Within AM05, Ag$_3$Co in #221 (remark: without LO-TO splitting) is found to have a highest Γ-point phonon frequency of 197 cm⁻¹.
NbPSe in #129 (using the UPSe cell parameters) was studied in DFT (PBEsol), where its density of states within about 0.2 eV of the Fermi energy equals 0.699 states/eV per atom.
MgSrO$_4$ in #5 (+1% isotropic strain within the (100) plane) was studied in HSE06 hybrid DFT, where its longest O bond length in the first coordination shell equals 1.477 angstrom and its ε$_{zz}$ (z normal to the (100) plane) equals -0.712 %.
Within r2SCAN meta-GGA, CuCo$_5$MoTa in #123 is found to have a theoretical density of 11.29 g/cc, a mean nearest-neighbour distance of 2.513 angstrom, a lattice parameter along the a axis of 3.669 angstrom, a c lattice constant of 6.938 angstrom and a mean bond length between the Cu site and its 12 nearest neighbours of 2.564 angstrom.